First-principles data

## D022 TaAl3 [I4/mmm], neutral Ta-on-Al antisite (site 2 of 2), 36-atom cell
PBE results
mean outward NN displacement Δr around the defect: -0.003 Å
largest displacement of a host atom: 0.045 Å

## Ge3Si [Cm], neutral Ge vacancy (site 8 of 9), 36-atom cell
PBEsol results
mean outward NN displacement Δr around the defect: -0.298 Å
largest displacement of a host atom: 0.362 Å

## rhombohedral CoNiSi2As2 [R3m, No. 160], neutral As vacancy (V_As) (next to 3 Co, 1 Ni and 6 Si), 24-atom host supercell
PBE results
mean outward NN displacement Δr around the defect: -0.054 Å
largest displacement of a host atom: 0.180 Å

## cubic Ca4Al6O13 [I-43m, No. 217], neutral O vacancy (V_O) (4-fold site), 46-atom host supercell
PBE results
mean outward NN displacement Δr around the defect: 0.132 Å
largest displacement of a host atom: 0.132 Å

## tetragonal ZrTaC2 [P4/mmm, No. 123], neutral Zr vacancy (V_Zr), 32-atom host supercell
PBEsol results
mean outward NN displacement Δr around the defect: 0.025 Å
largest displacement of a host atom: 0.045 Å

## orthorhombic ordered W0.5Mo0.5Te2 [Pmma, No. 51], neutral Te vacancy (V_Te) (next to 2 Mo and 1 W), 24-atom host supercell
rev-vdW-DF2 results
mean outward NN displacement Δr around the defect: -0.113 Å
largest displacement of a host atom: 0.147 Å

## trigonal Ga4TeSe2S [P3m1, No. 156], neutral Ga vacancy (V_Ga) (site 3 of 4), 32-atom host supercell
PBE+D3(BJ) results
mean outward NN displacement Δr around the defect: -0.223 Å
largest displacement of a host atom: 1.567 Å

## orthorhombic CdZn4S4Se [Imm2, No. 44], neutral Zn vacancy (V_Zn) (site 4 of 4), 30-atom host supercell
PBE results
mean outward NN displacement Δr around the defect: 0.012 Å
largest displacement of a host atom: 0.128 Å

## MoAlB MAB phase, neutral B vacancy (V_B), 30-atom host supercell
r²SCAN results
remark: doubtful: the result may have an error that comes from the set-up or the analysis
mean outward NN displacement Δr around the defect: -0.075 Å

## WTaSe3Te [P3m1], neutral W vacancy, 24-atom cell
PBE+D3(BJ) results
mean outward NN displacement Δr around the defect: 0.017 Å
largest displacement of a host atom: 0.095 Å

## Cd5S2SeTe2 [Cm], neutral Se-on-Te antisite (site 1 of 2), 30-atom cell
r²SCAN results
mean outward NN displacement Δr around the defect: -0.134 Å
largest displacement of a host atom: 0.136 Å

## tetragonal SiO2 [I-4m2, No. 119], neutral O vacancy (V_O) (site 2 of 3), 30-atom host supercell
PBEsol results
mean outward NN displacement Δr around the defect: -0.177 Å
largest displacement of a host atom: 0.203 Å

## tetragonal Hf2TaC3 [I4/mmm, No. 139], neutral Ta vacancy (V_Ta), 30-atom host supercell
PBE results
mean outward NN displacement Δr around the defect: 0.118 Å
largest displacement of a host atom: 0.155 Å

## cubic PdSe2 [Pa-3, No. 205], neutral Se vacancy (V_Se), 24-atom host supercell
r²SCAN results
mean outward NN displacement Δr around the defect: 0.019 Å
largest displacement of a host atom: 0.143 Å

## monoclinic BiSb3SeTe5 [Cm, No. 8], neutral Sb vacancy (V_Sb) (site 2 of 3), 30-atom host supercell
PBE+D3(BJ) results
mean outward NN displacement Δr around the defect: -0.022 Å
largest displacement of a host atom: 0.150 Å

## L12 Cu3Au [Pm-3m], neutral Au-on-Cu antisite, 32-atom cell
r²SCAN results
mean outward NN displacement Δr around the defect: 0.057 Å
largest displacement of a host atom: 0.082 Å

## trigonal Ge3C [P3m1, No. 156], neutral C vacancy (V_C), 36-atom host supercell
PBE results
mean outward NN displacement Δr around the defect: -0.244 Å
largest displacement of a host atom: 1.535 Å

## HfNbCN [R3m], neutral Nb-on-Hf antisite, 28-atom cell
LDA results
mean outward NN displacement Δr around the defect: -0.007 Å
largest displacement of a host atom: 0.029 Å

## rhombohedral Sc2InAl2N5 [R3m, No. 160], neutral Al on the In site (Al_In), 40-atom host supercell
PBEsol results
mean outward NN displacement Δr around the defect: -0.127 Å
largest displacement of a host atom: 0.130 Å

## trigonal ordered PtS0.75Se1.25 [P3m1, No. 156], neutral Pt vacancy (V_Pt) (site 2 of 4), 36-atom host supercell
PBE+D3(BJ) results
mean outward NN displacement Δr around the defect: 0.095 Å
largest displacement of a host atom: 0.206 Å

## orthorhombic HInO2 [Pmn2_1, No. 31], neutral O vacancy (V_O) (site 2 of 2), 32-atom host supercell
r²SCAN results
mean outward NN displacement Δr around the defect: 0.043 Å
largest displacement of a host atom: 0.136 Å

## orthorhombic WIr3O8 [Immm, No. 71], neutral Ir vacancy (V_Ir) (site 1 of 2), 24-atom host supercell
PBE results
mean outward NN displacement Δr around the defect: 0.133 Å
largest displacement of a host atom: 0.172 Å

## hexagonal ordered Ta0.5Nb0.5N [P-6m2, No. 187], neutral Nb vacancy (V_Nb), 36-atom host supercell
PBEsol results
mean outward NN displacement Δr around the defect: 0.105 Å
largest displacement of a host atom: 0.157 Å

## tetragonal ordered Ge2.5Si0.5N4 [I-4, No. 82], neutral Ge vacancy (V_Ge) (site 2 of 2), 28-atom host supercell
PBE results
mean outward NN displacement Δr around the defect: 0.034 Å
largest displacement of a host atom: 0.141 Å